Computed values

We ran DFT-r2SCAN on FeGaO4 in I41md, no. 109 (+1.6% (001) biaxial strain, out-of-plane dimension fixed) and found that its maximum spin magnetic moment on a single atom is 2.328 μB, its average in-plane stress (σxx + σyy)/2 (tensile > 0) is 6.601 GPa and its density of states N(E) averaged over approximately EF ± 0.4 eV is 0.169 states/eV per atom.
We ran r²SCAN+rVV10 on Sc2TaMn in Imm2 and found that its density of states N(E) averaged over approximately EF ± 0.2 eV is 0.777 states/eV per atom and its Fermi-surface average of vF is 2.983 10⁵ m/s.
We ran GLLB-SC on orthorhombic tridymite (SiO2) in C2221, no. 20 (+1.8% shear, axes [001] and [100]) and found that its CBM effective mass is 0.60 m_e. As measured, SiO2 (amorphous) has an electron mass of 0.5 m_e (film, tunnelling effective mass, thermally grown thin oxide, Fowler-Nordheim tunnelling).
We ran DFT-PBEsol on HfZr3SnO10 in R3m and found that its theoretical Eg is 2.9 eV.
When BaSmFe2O5 in P4/mmm, no. 123 is calculated with SevenNet-0 (machine-learned potential), the c44 is 32.76 GPa, the VRH Poisson's ratio is 0.330, the speed of sound (longitudinal, polycrystalline) is 5.157 km/s, the transverse acoustic velocity vT in polycrystalline form is 2.596 km/s and the Debye characteristic temperature from elastic data is 361.6 K.
We ran DFT-PBEsol on Rh2AuGe in Fm-3m (on the lattice of Rh2CuGe) and found that its density of states N(E) averaged over approximately EF ± 0.2 eV is 0.506 states/eV per atom, its Fermi-surface average of vF is 4.195 10⁵ m/s, its G_Hill is 36.10 GPa, its VRH Young's modulus is 105.1 GPa, its c11 is 440.6 GPa and its c12 is 371.4 GPa.
We ran DFT (LDA) on YIn3N4 in Pm-3m, no. 221 and found that its VRH Poisson's ratio is 0.250, its speed of sound (longitudinal, polycrystalline) is 6.446 km/s, its transverse acoustic velocity vT in polycrystalline form is 3.722 km/s and its Debye characteristic temperature from elastic data is 526.2 K.
When Pt8Al in I4/mmm, no. 139 (-3% uniaxial strain parallel to [001]) is calculated with DFT-HSE06, the density of states N(E) averaged over approximately EF ± 0.2 eV is 0.645 states/eV per atom.
When rutile GeO2 in P42/mnm, no. 136 is calculated with DFT-PBEsol, the hole effective mass mh* harmonically averaged over directions is 1.267 m_e.
We ran rVV10 on CIN in R3m, no. 160 and found that its theoretical Eg is 4.0 eV.
We ran PET-OMat-S (machine-learned potential) on LaIr2GaSi in I4mm, no. 107 and found that its G_Hill is 77.62 GPa, its VRH Young's modulus is 194.2 GPa, its c11 is 239.0 GPa, its c12 is 106.9 GPa, its c13 is 75.01 GPa and its c33 is 192.9 GPa.
We ran MACE-MPA-0 (machine-learned potential) on Sr2PtNi3 in R-3m, no. 166 and found that its formation enthalpy is -0.3 eV/atom.
When SrHfS3 in R-3, no. 148 is calculated with MACE-MPA-0 (machine-learned potential), the formation enthalpy is -1.8 eV/atom.
We ran PET-OMat-S (machine-learned potential) on CsSnPBr6 in P312, no. 149 (remark: without LO-TO splitting) and found that its ω_max(Γ) is 225 cm⁻¹.
When ilmenite MgSnO3 is calculated with SevenNet-0 (machine-learned potential), the V/N is 12 Å^3/atom.
When TiAu4 in C2/m is calculated with WC (remark: doubtful: it includes the strain energy of another functional's geometry), the energy relative to the I4/m phase is 56.17 meV per atom.